First-principles data

## AgHg₂GaSe₂S₂ [No. 42]
DFT-LDA results
remark: doubtful: it includes the strain energy of another functional's geometry
excess enthalpy over a mechanical mixture of I4̄2m AgHg₂GaSe₄ and I4̄2m AgHg₂GaS₄: 5.241 meV per atom